{"compound": "Cs2PtBr6", "system": "(110) film, about 8 Å thick, with I for the outermost Br", "method": "HSE06 hybrid DFT", "calculated band gap E_g [eV]": 1.7}
{"compound": "orthorhombic Pd3Pt2", "space_group": "Immm", "method": "MACE-MPA-0 (machine-learned potential)", "lowest optical-branch frequency at the BZ center (negative for an imaginary mode) [cm-1]": 64.28}
{"compound": "HfPtSe2Te2", "space_group": "P3m1", "method": "r²SCAN+D3(BJ)", "a [Å]": 3.859, "c [Å]": 12.15}
{"compound": "rhombohedral ReLi2Cl6", "space_group": "R-3", "method": "PBE+D3(BJ)", "formation energy from the elements [eV atom⁻¹]": -1.3}
{"compound": "B19 Mg0.5Cd0.5", "method": "DFT (PBE)", "remark": "doubtful", "average electron speed at the Fermi level [10⁵ m/s]": 9.039}
{"compound": "Bi3SbTe6", "space_group": "Cm", "system": "sheet, 2 layers", "method": "r²SCAN+rVV10", "remark": "doubtful", "IP [eV]": 5.1}
{"compound": "trigonal AuSb2GaTe5", "space_group": "P3m1", "system": "neutral gallium vacancy (V_Ga), 36-atom cell, from the pure elements", "method": "DFT (PBE)", "remark": "doubtful: it includes the strain energy of another functional's geometry", "formation energy [eV]": 1.0}
{"compound": "tetragonal AgTi2(110)", "space_group": "I4/mmm", "system": "8.1 Å film", "method": "DFT-LDA", "WF [eV]": 4.1}
{"compound": "monoclinic ordered Ge0.5Si0.5O2(001)", "space_group": "P2_1", "system": "7.1 Å film", "method": "PET-MAD-S 1.6 (machine-learned potential)", "γ_surf [J/m2]": 1.7}
{"compound": "monoclinic CoLiF4(010)", "space_group": "P2_1/c", "system": "4.8 Å film", "method": "DFT (PBE)", "remark": "not the ground state", "electron affinity (EA) [eV]": 7.4}
{"compound": "trigonal AlGaInAs3(11-20)", "space_group": "P3m1", "system": "8.1 Å film", "method": "HSE06@PBE", "calculated minimum direct band gap [eV]": 2.011}
{"compound": "SnGeSi8", "space_group": "Cm", "method": "DFT (PBE)", "mean atomic volume [Å3/atom]": 22}
{"compound": "monoclinic ordered W0.6Mo0.4Si2", "space_group": "C2/m", "system": "neutral silicon vacancy (V_Si) (next to 1 Mo, 5 Si and 4 W), 30-atom cell", "method": "r2SCAN meta-GGA", "average outward displacement of the defect's nearest neighbors [Å]": -0.019, "maximum displacement of a host atom from its unrelaxed position [Å]": 0.127}
{"compound": "orthorhombic AlIn2P2Sb(010)", "space_group": "Imm2", "system": "10.7 Å film", "method": "DFT-LDA", "electron affinity (EA) [eV]": 4.4}
{"compound": "monoclinic Ga3In2AlAs6", "space_group": "Cm", "method": "DFT (PBEsol)", "mean atomic volume [Å3/atom]": 24}
{"compound": "Sn2GeSeTe2", "space_group": "P3m1", "method": "DFT (PBEsol)", "C33 [GPa]": 55.78, "C44 [GPa]": 35.67, "isotropic Poisson ratio (VRH)": 0.242, "aggregate compressional wave velocity V_P [km s⁻¹]": 3.531, "isotropic aggregate V_S [km s⁻¹]": 2.060, "Debye temperature Θ_D from the average sound velocity [K]": 224.4}
{"compound": "3C-silicon carbide(110)", "system": "7.7 Å film, hydrogen-capped", "method": "DFT (PBE)", "remark": "doubtful: it includes the strain energy of another functional's geometry", "surface energy referenced to the bulk and molecular H2 [J/m2]": -0.073}
{"compound": "TiWTe3Se", "system": "sheet", "method": "DFT (PBEsol)", "remark": "doubtful", "WF [eV]": 5.1}
{"compound": "cubic Mg3CaF8", "space_group": "Pm-3m", "method": "PW91", "remark": "doubtful: the cell and its end members may not have kept one structure", "excess enthalpy over a mechanical mixture of Fm-3m CaF2 and Fm-3m MgF2 [meV per atom]": 36.97}
{"compound": "monoclinic ordered AlAs0.5Sb0.5", "space_group": "Cm", "system": "germanium-for-aluminum substitution (Ge_Al) (site 5 of 6), 16.7% Ge", "method": "DFT (PBE)", "a [Å]": 22.44, "b lattice parameter [Å]": 4.220, "c [Å]": 7.286, "average bond length at the dopant site (4 nearest neighbors) [Å]": 2.697, "per-atom volume change ΔV/V_0 [%]": 1.454}
{"compound": "trigonal ordered In0.5Ga0.5Se", "space_group": "P-3m1", "method": "PET-OMat-S+D3(BJ) (machine-learned potential)", "arithmetic mean of the Voigt and Reuss shear moduli [GPa]": 15.49, "Young's modulus (Voigt–Reuss–Hill average) [GPa]": 39.57, "C11 [GPa]": 71.77, "C12 [GPa]": 24.22, "C13 [GPa]": 11.80, "C33 [GPa]": 41.30}
{"compound": "W4S3O5", "space_group": "Cm", "system": "sheet, 1 layer", "method": "r²SCAN+rVV10", "effective mass of electrons [m_0]": 0.37}
{"compound": "trigonal Ni2PdPtSi2(11-20)", "space_group": "P3m1", "system": "7.7 Å film", "method": "DFT-LDA", "mean nearest-neighbour (NN) spacing [Å]": 2.316, "film thickness t from the outermost nuclear positions [Å]": 6.341, "min. internuclear distance [Å]": 2.250}
{"compound": "hexagonal VSSe", "space_group": "P6_3mc", "system": "sheet, 3 layers", "method": "PW91", "D(E) averaged from about 0.2 eV below to about 0.2 eV above E_F [states/eV per atom]": 0.806}